CuHgCdInS4 [I-4] was studied in r2SCAN+rVV10, where its bulk modulus equals 69 GPa.
Within r2SCAN+U, AlV7O16 [C2/c] is found to have a bulk modulus of 201 GPa.
Cs2Cu3SnF12 [P21/c, #14] was studied in r2SCAN meta-GGA, where its bulk modulus equals 33 GPa.
cubic GeTe [Fm-3m] was studied in r2SCAN meta-GGA, where its bulk modulus equals 52 GPa. As measured, GeTe (R3m) has a bulk modulus of 49.9 GPa.
Within r2SCAN meta-GGA, RbHg3Cd3GeAs3S12 [R3, #146] is found to have a bulk modulus of 27 GPa.
Within r2SCAN meta-GGA, LiNi2Sn [Fm-3m] is found to have a bulk modulus of 123 GPa.
Cs2HgSnSe4 [I-42m, #121] was studied in r2SCAN+rVV10, where its bulk modulus equals 23 GPa.
Cu9Be4AuSi4B2S20 [P1, #1] was studied in r2SCAN meta-GGA, where its bulk modulus equals 97 GPa.